Formula  Symmetry  Case  Method  Result
Ti2Al  No. 194  -  hybrid DFT (HSE06)  density of states within about 0.2 eV of the Fermi level 0.606 states/eV per atom
Au3AgZn4  No. 166  strained +3.38% in shear between [0001] and [11-20]  PET-OMat-S (machine-learned potential)  lowest optical phonon at the zone centre (negative if imaginary) 30.16 cm⁻¹
CuZn2Ga  Pmm2  -  HSE12s  volume 15 Å³/atom
TaRuGe  No. 187  -  hybrid DFT (HSE06)  elastic constant C13 103.4 GPa; elastic constant C33 452.0 GPa; elastic constant C44 72.49 GPa; Poisson's ratio (Hill average) 0.320; longitudinal speed of sound in a polycrystal 5.415 km/s; transverse speed of sound in a polycrystal 2.787 km/s